At the rVV10 level, C20H10N4S2 in P-1 shows a calculated E<sub>gap</sub> of 0.6 eV.
At the MACE-MPA-0 (machine-learned potential) level, Ti<sub>6</sub>Zn<sub>2</sub>C in Fm-3m, No. 225 shows a polycrystalline P-wave velocity of 5.800 km s⁻¹, a transverse wave speed c<sub>T</sub> in a polycrystalline solid of 2.989 km s⁻¹ and a θ<sub>D</sub> from the mean sound velocity of 403.7 K.